Relaxed structures from a DFT study of interstitial Cu at the P core of the perfect 60° dislocation in InP (F-43m)

They can include metastable forms and reference structures, such as a clean host or a free molecule. Learned potentials proposed many of the starting structures, and made any amorphous part.

The defect in the dipole's cell (CuIn288P288, charge +1), relaxed in r2SCAN:
577
Lattice="19.6787 -20.5315 -0.9592 23.5939 20.5315 0.4259 0 0 16.707" pbc="T T T"
P 23.937 -3.848 -0.062
In 19.066 -2.975 -0.068
In 26.348 -2.989 -0.056
P 16.721 -3.881 0.037
P 11.488 -0.741 0.024
P 21.715 -7.256 0.123
P 29.091 -7.191 0.139
In 24.121 -6.408 0.092
P 31.574 -3.569 0.093
P 21.511 -17.532 0.211
In 23.964 -16.654 0.203
P 24.136 -14.089 0.225
In 26.58 -13.255 0.231
P 26.643 -10.67 0.193
In 21.779 -9.816 0.2
In 29.078 -9.803 0.219
In 16.913 -6.424 0.205
In 31.517 -6.225 0.193
In 16.807 -16.681 0.271
P 16.951 -14.127 0.338
In 19.345 -13.241 0.263
P 19.381 -10.684 0.26
In 14.627 -9.856 0.397
P 14.557 -7.325 0.406
In 12.084 -3.212 0.397
In 34.199 -2.893 0.41
P 12.246 -10.713 0.534
In 9.82 -6.643 0.637
P 42.132 -0.466 0.586
In 37.467 0.438 0.618
P 34.995 -0.416 0.698
P 7.403 -7.339 0.763
P 9.793 -4.147 0.784
P 38.002 2.958 0.771
In 5.332 -2.945 0.92
In 33.45 4.067 0.942
In 35.86 7.301 0.89
P 33.443 6.572 1.002
P 5.971 -0.445 1.13
In 1.306 0.469 1.108
P 31.093 3.185 1.068
In 31.013 10.675 1.105
In 8.45 0.402 1.154
P 9.202 2.885 1.202
In 28.66 7.35 1.175
P 28.615 9.874 1.207
In 11.793 3.615 1.303
P 11.772 6.254 1.265
P 26.312 6.421 1.303
In 14.19 7.214 1.325
P 14.207 9.827 1.26
P 21.485 9.813 1.342
In 16.645 10.674 1.326
In 23.882 10.691 1.307
P 23.944 13.248 1.345
P 16.723 13.257 1.328
In 26.335 14.148 1.295
P 16.869 2.961 1.45
In 26.45 3.877 1.356
P 19.119 6.393 1.384
In 21.524 7.253 1.37
In 19.169 14.093 1.368
P 19.396 16.655 1.436
P 26.525 16.699 1.391
In 21.852 17.546 1.439
P 14.955 -0.537 1.496
P 24.11 2.959 1.469
In 19.277 3.831 1.474
In 17.308 0.414 1.623
P 22.166 -0.464 1.722
P 29.321 -0.419 1.714
In 24.531 0.427 1.711
P 20.288 -3.85 2.041
In 22.671 -2.989 2.001
In 31.421 0.861 2.025
P 27.681 -3.804 2.069
In 15.516 -3.008 2.103
In 30.121 -2.893 2.119
P 25.376 -7.244 2.192
In 20.494 -6.402 2.206
In 27.798 -6.381 2.21
Cu 11.33 -0.489 2.202
In 20.352 -16.657 2.306
P 20.523 -14.1 2.346
In 22.938 -13.23 2.314
P 22.992 -10.666 2.29
P 30.277 -10.722 2.321
In 25.413 -9.818 2.274
P 18.114 -7.276 2.294
P 32.729 -7.161 2.306
P 17.935 -17.57 2.35
In 15.807 -13.238 2.437
In 18.193 -9.824 2.353
P 15.811 -10.699 2.474
In 13.369 -6.495 2.51
In 35.201 -6.388 2.454
P 13.233 -3.965 2.509
P 35.388 -3.81 2.506
In 11.051 -9.914 2.639
In 37.905 -2.992 2.568
P 11.018 -7.403 2.71
P 38.561 -0.485 2.698
In 41.01 0.433 2.68
In 34.047 0.684 2.828
In 6.269 -6.463 2.87
In 8.74 -3.248 2.906
In 36.951 3.921 2.873
P 6.338 -3.925 2.993
P 34.558 3.165 3.009
P 37.014 6.448 2.964
In 32.26 7.374 3.107
P 2.434 -0.426 3.194
In 4.893 0.476 3.237
In 29.918 4.05 3.168
P 29.869 6.558 3.25
P 32.219 9.887 3.178
P 9.362 -0.764 3.31
P 5.471 2.999 3.252
In 7.976 3.806 3.278
P 8.102 6.386 3.285
In 10.566 7.193 3.338
In 13.004 10.747 3.334
In 27.439 10.719 3.308
P 13.156 2.868 3.418
P 15.457 6.384 3.43
In 25.115 7.278 3.396
P 17.863 9.816 3.421
P 25.063 9.827 3.389
In 20.284 10.669 3.432
P 27.467 13.256 3.371
In 22.776 14.113 3.442
In 13.666 0.323 3.5
P 27.648 3.011 3.451
In 15.581 3.806 3.509
In 22.902 3.841 3.545
P 22.736 6.395 3.461
In 17.883 7.243 3.464
P 20.36 13.233 3.453
P 23.002 16.67 3.52
In 25.42 17.59 3.495
P 20.521 2.968 3.582
P 18.551 -0.457 3.764
P 25.761 -0.472 3.834
In 20.927 0.427 3.777
In 28.078 0.499 3.764
P 23.937 -3.848 4.116
In 19.063 -2.975 4.109
In 26.348 -2.99 4.122
P 16.718 -3.879 4.21
P 21.715 -7.256 4.3
P 29.092 -7.189 4.316
In 24.121 -6.408 4.269
P 31.576 -3.567 4.269
P 21.513 -17.532 4.389
In 16.807 -16.681 4.448
In 23.967 -16.652 4.385
P 24.137 -14.088 4.402
In 26.581 -13.253 4.41
In 19.345 -13.24 4.44
P 19.381 -10.684 4.437
P 26.644 -10.669 4.37
In 21.78 -9.817 4.377
In 29.078 -9.801 4.397
In 16.913 -6.423 4.382
In 31.518 -6.223 4.37
P 11.391 -0.628 4.433
P 16.951 -14.127 4.514
In 14.626 -9.854 4.573
P 14.557 -7.322 4.585
In 12.056 -3.111 4.614
In 34.203 -2.89 4.587
P 12.246 -10.712 4.711
In 9.825 -6.632 4.819
P 42.132 -0.465 4.762
In 37.47 0.436 4.794
P 7.408 -7.332 4.941
P 34.999 -0.413 4.873
P 38.002 2.957 4.947
P 9.796 -4.136 4.975
In 5.35 -2.934 5.11
In 33.45 4.066 5.119
In 35.859 7.303 5.067
P 31.092 3.186 5.245
P 33.442 6.573 5.179
P 6.038 -0.441 5.32
In 1.306 0.469 5.286
In 31.015 10.681 5.283
In 8.541 0.448 5.41
P 9.216 2.929 5.377
P 11.775 6.266 5.441
In 28.661 7.352 5.352
P 14.209 9.831 5.437
P 28.618 9.876 5.384
In 11.807 3.631 5.483
In 26.45 3.878 5.534
P 26.313 6.422 5.481
In 14.193 7.218 5.504
In 21.523 7.252 5.547
P 21.485 9.813 5.519
In 16.646 10.676 5.504
In 23.883 10.692 5.484
P 23.947 13.25 5.523
P 16.724 13.259 5.506
In 19.171 14.094 5.545
In 26.339 14.151 5.475
P 16.864 2.961 5.628
P 24.11 2.959 5.646
P 19.118 6.392 5.561
P 19.397 16.657 5.613
P 26.539 16.703 5.57
In 21.853 17.547 5.616
P 14.919 -0.547 5.675
In 19.274 3.829 5.652
In 17.277 0.415 5.806
P 22.165 -0.464 5.9
P 29.322 -0.42 5.89
In 24.53 0.427 5.888
P 20.286 -3.85 6.217
P 27.682 -3.804 6.246
In 22.669 -2.989 6.178
In 31.422 0.861 6.198
In 15.503 -3.023 6.278
In 30.122 -2.894 6.295
P 25.377 -7.244 6.369
In 20.493 -6.402 6.382
In 27.799 -6.381 6.387
P 17.935 -17.57 6.526
In 20.352 -16.658 6.483
P 20.524 -14.1 6.523
In 22.939 -13.23 6.492
P 22.993 -10.665 6.467
P 30.278 -10.72 6.499
In 18.192 -9.823 6.529
In 25.414 -9.817 6.452
P 18.114 -7.275 6.47
P 32.73 -7.16 6.483
In 15.807 -13.237 6.613
P 15.811 -10.698 6.649
In 35.202 -6.387 6.631
In 13.363 -6.487 6.684
P 13.218 -3.961 6.686
P 35.389 -3.808 6.683
In 37.905 -2.992 6.746
In 11.051 -9.914 6.817
P 11.016 -7.404 6.89
P 38.56 -0.485 6.876
In 41.01 0.433 6.857
In 6.28 -6.446 7.049
In 34.046 0.682 7.004
In 36.95 3.922 7.048
In 8.765 -3.181 7.095
P 37.014 6.448 7.14
P 6.367 -3.909 7.177
P 34.558 3.164 7.186
In 29.918 4.049 7.346
In 32.26 7.375 7.283
P 2.441 -0.427 7.367
In 4.905 0.467 7.407
P 5.477 2.995 7.428
P 29.87 6.557 7.427
P 32.219 9.888 7.355
P 9.518 -0.739 7.473
In 7.981 3.811 7.469
P 8.104 6.39 7.464
In 10.568 7.194 7.518
In 13.005 10.748 7.511
In 27.443 10.725 7.485
P 27.477 13.263 7.549
In 13.564 0.277 7.649
P 13.145 2.851 7.586
P 27.648 3.011 7.627
P 15.455 6.375 7.607
P 22.736 6.395 7.638
In 17.879 7.239 7.641
In 25.115 7.28 7.573
P 17.862 9.813 7.597
P 25.067 9.83 7.566
In 20.283 10.668 7.609
P 20.361 13.233 7.63
In 22.777 14.113 7.619
In 15.564 3.793 7.687
In 22.9 3.841 7.722
P 23.004 16.67 7.696
In 25.424 17.59 7.671
P 20.52 2.967 7.759
P 18.54 -0.456 7.938
In 28.08 0.5 7.94
P 25.762 -0.471 8.01
In 20.918 0.425 7.952
P 23.937 -3.847 8.292
In 19.057 -2.974 8.284
In 26.348 -2.989 8.298
In 24.121 -6.408 8.445
P 16.714 -3.88 8.388
P 31.575 -3.568 8.447
P 26.644 -10.669 8.549
P 21.716 -7.256 8.477
P 29.092 -7.19 8.493
In 31.518 -6.224 8.547
P 21.514 -17.532 8.564
In 16.807 -16.682 8.623
In 23.969 -16.655 8.559
P 24.137 -14.089 8.579
In 26.581 -13.253 8.589
In 19.345 -13.24 8.616
P 19.382 -10.684 8.613
In 21.78 -9.816 8.554
In 29.078 -9.802 8.575
In 16.911 -6.421 8.558
P 11.419 -0.632 8.597
P 16.952 -14.128 8.689
In 14.626 -9.852 8.748
P 14.555 -7.321 8.756
In 12.06 -3.087 8.8
In 34.199 -2.893 8.763
P 12.246 -10.712 8.888
P 42.135 -0.465 8.937
In 9.823 -6.62 8.995
In 37.466 0.439 8.971
P 7.408 -7.332 9.118
P 34.994 -0.415 9.051
P 38.002 2.958 9.123
P 9.802 -4.129 9.152
In 35.86 7.303 9.244
In 5.348 -2.934 9.285
In 33.451 4.067 9.295
P 31.093 3.185 9.422
P 33.443 6.573 9.356
P 6.036 -0.448 9.495
In 8.562 0.391 9.531
In 1.311 0.468 9.458
In 28.661 7.353 9.528
In 31.016 10.682 9.459
P 9.213 2.9 9.553
In 11.793 3.617 9.647
P 11.774 6.258 9.617
P 14.208 9.828 9.613
P 28.618 9.877 9.56
In 26.45 3.878 9.71
P 19.117 6.391 9.738
P 26.313 6.423 9.657
In 14.19 7.214 9.679
In 21.522 7.252 9.724
P 21.485 9.813 9.696
In 16.645 10.674 9.68
In 23.883 10.692 9.661
P 23.948 13.249 9.699
P 16.724 13.257 9.682
In 19.17 14.093 9.721
In 26.34 14.15 9.651
P 26.539 16.7 9.747
P 14.924 -0.551 9.838
P 16.861 2.959 9.804
P 24.109 2.959 9.823
In 19.27 3.828 9.829
P 19.398 16.656 9.789
In 21.854 17.547 9.791
In 17.269 0.41 9.986
P 22.163 -0.463 10.074
P 29.322 -0.419 10.067
In 24.528 0.427 10.063
P 20.286 -3.849 10.391
P 27.681 -3.804 10.423
In 22.668 -2.989 10.354
In 31.422 0.861 10.378
P 25.376 -7.244 10.546
In 15.505 -3.008 10.458
In 30.121 -2.893 10.473
P 22.992 -10.666 10.644
In 25.414 -9.818 10.63
P 18.114 -7.276 10.645
In 20.493 -6.401 10.558
In 27.799 -6.381 10.564
P 17.935 -17.57 10.703
In 20.352 -16.658 10.658
P 20.523 -14.1 10.699
In 22.939 -13.23 10.667
P 30.278 -10.725 10.676
In 18.193 -9.824 10.705
P 32.729 -7.162 10.659
In 15.808 -13.241 10.788
P 15.813 -10.703 10.821
In 35.201 -6.388 10.807
In 13.363 -6.489 10.857
P 13.226 -3.967 10.858
P 35.388 -3.81 10.859
In 37.904 -2.992 10.92
In 11.05 -9.912 10.992
In 41.009 0.434 11.029
P 11.015 -7.403 11.064
P 38.559 -0.486 11.05
In 6.28 -6.445 11.225
In 34.047 0.684 11.181
In 36.951 3.92 11.226
In 8.768 -3.179 11.269
P 37.014 6.446 11.316
P 6.369 -3.909 11.353
P 34.558 3.164 11.362
P 2.437 -0.428 11.543
In 29.918 4.05 11.522
In 32.26 7.374 11.46
P 32.219 9.887 11.531
P 9.524 -0.738 11.644
In 4.902 0.466 11.573
P 5.475 2.993 11.605
In 7.983 3.799 11.635
P 8.104 6.381 11.64
P 29.869 6.558 11.603
In 10.568 7.188 11.692
In 25.115 7.28 11.749
P 25.067 9.83 11.742
In 13.004 10.746 11.687
In 27.443 10.724 11.661
P 27.477 13.263 11.726
In 13.557 0.265 11.801
P 13.141 2.843 11.755
P 27.648 3.011 11.804
P 15.453 6.372 11.783
P 22.736 6.395 11.815
In 17.877 7.236 11.817
P 17.861 9.811 11.774
In 20.282 10.667 11.785
P 20.36 13.232 11.806
In 22.776 14.112 11.795
In 25.421 17.59 11.845
P 20.519 2.967 11.935
In 15.559 3.788 11.86
In 22.9 3.842 11.899
P 23.002 16.669 11.872
P 18.548 -0.458 12.111
In 20.922 0.426 12.128
In 28.078 0.5 12.116
P 25.762 -0.472 12.185
P 23.936 -3.848 12.468
In 19.061 -2.975 12.459
In 26.347 -2.99 12.475
In 24.12 -6.408 12.622
P 16.718 -3.881 12.563
P 31.576 -3.569 12.623
P 21.512 -17.533 12.741
In 23.967 -16.653 12.732
P 26.644 -10.672 12.725
In 21.779 -9.816 12.73
P 21.714 -7.256 12.653
P 29.091 -7.191 12.67
In 16.914 -6.421 12.733
In 31.518 -6.224 12.724
In 16.807 -16.681 12.801
P 24.136 -14.088 12.755
In 26.582 -13.257 12.763
In 19.345 -13.241 12.793
P 19.38 -10.684 12.79
In 29.078 -9.804 12.75
P 11.42 -0.64 12.776
P 16.951 -14.128 12.867
In 14.629 -9.864 12.92
P 14.562 -7.336 12.921
In 34.202 -2.89 12.94
In 12.065 -3.094 12.962
P 12.246 -10.715 13.062
P 42.127 -0.466 13.113
In 37.47 0.436 13.147
In 9.823 -6.623 13.17
P 34.998 -0.413 13.227
P 7.409 -7.333 13.294
P 9.806 -4.131 13.326
P 38.002 2.956 13.301
In 35.859 7.3 13.419
In 5.34 -2.936 13.455
In 33.45 4.065 13.473
P 33.442 6.571 13.532
In 1.3 0.469 13.63
P 31.092 3.184 13.598
In 31.015 10.681 13.635
P 6.021 -0.449 13.67
In 8.544 0.387 13.682
P 9.207 2.893 13.73
In 28.661 7.352 13.705
P 28.618 9.876 13.737
In 11.789 3.607 13.812
P 11.774 6.251 13.794
P 26.313 6.423 13.834
P 14.207 9.826 13.79
In 23.882 10.691 13.837
In 26.338 14.148 13.825
In 26.451 3.879 13.887
P 19.117 6.39 13.914
In 14.189 7.212 13.852
In 21.522 7.251 13.9
P 21.485 9.812 13.872
In 16.644 10.673 13.856
P 23.946 13.248 13.875
P 16.723 13.257 13.858
In 19.169 14.093 13.897
P 26.533 16.699 13.922
P 14.93 -0.556 14.014
P 16.86 2.956 13.979
P 24.11 2.959 13.999
In 19.27 3.827 14.005
P 19.394 16.656 13.965
In 21.85 17.546 13.966
P 22.169 -0.464 14.249
P 29.322 -0.421 14.243
In 17.278 0.406 14.156
In 24.532 0.427 14.239
In 22.67 -2.99 14.531
P 20.287 -3.85 14.569
P 27.681 -3.804 14.599
In 15.522 -3.009 14.637
In 30.121 -2.895 14.648
In 31.422 0.859 14.552
P 25.376 -7.244 14.722
In 20.493 -6.402 14.735
In 27.798 -6.382 14.74
In 20.351 -16.658 14.834
In 22.938 -13.23 14.844
P 22.992 -10.666 14.82
In 25.413 -9.818 14.804
P 18.113 -7.276 14.823
P 32.729 -7.163 14.836
P 17.934 -17.571 14.88
P 20.523 -14.101 14.876
P 30.278 -10.727 14.852
In 18.192 -9.824 14.883
In 15.807 -13.238 14.967
P 15.81 -10.7 15.002
In 13.373 -6.525 15.024
In 35.2 -6.388 14.984
P 13.251 -4.005 14.999
P 35.388 -3.81 15.036
In 37.904 -2.992 15.099
In 11.049 -9.921 15.167
P 11.016 -7.411 15.237
P 38.559 -0.486 15.23
In 41.009 0.433 15.21
In 6.278 -6.45 15.399
In 8.759 -3.191 15.434
In 34.046 0.681 15.358
In 36.95 3.92 15.402
P 6.36 -3.912 15.525
P 34.558 3.163 15.539
P 37.014 6.447 15.493
In 32.259 7.371 15.636
P 2.42 -0.428 15.717
In 4.873 0.475 15.733
In 29.918 4.047 15.699
P 32.217 9.883 15.707
P 9.467 -0.73 15.829
P 5.47 2.995 15.78
In 7.981 3.798 15.81
P 8.103 6.379 15.817
P 29.868 6.555 15.78
In 27.442 10.723 15.838
P 13.144 2.868 15.941
In 10.566 7.186 15.866
In 25.115 7.28 15.926
P 25.066 9.829 15.919
In 13.004 10.745 15.863
P 27.474 13.262 15.902
In 13.675 0.339 16.008
P 27.647 3.01 15.98
In 15.576 3.802 16.039
P 15.455 6.379 15.959
P 22.737 6.396 15.991
In 17.881 7.24 15.993
P 17.861 9.813 15.95
In 20.282 10.667 15.962
P 20.358 13.232 15.983
In 22.774 14.111 15.971
P 22.997 16.668 16.048
In 25.413 17.587 16.019
P 20.522 2.968 16.111
In 22.902 3.842 16.075
P 18.56 -0.458 16.282
In 20.931 0.427 16.303
In 28.08 0.499 16.293
P 25.762 -0.471 16.364
